Formula & Symmetry & System & Theory & Remark & Result \\
\hline
TaMo$_3$Se$_7$Te & P3m1, #156 & tellurium-site phosphorus, site fraction 1/4 & HSE06+D3(BJ) & doubtful: the cells may differ in a second way, such as a distortion that only some of them made, so their differences needn't come from the stated change & ΔE$_{sub}$ 0.73 eV \\
La$_4$GeP$_2$ & Cmcm, #63 & (110) surface plane, 8.1 Å thick film & HSEsol & - & work function Φ 2.36 eV \\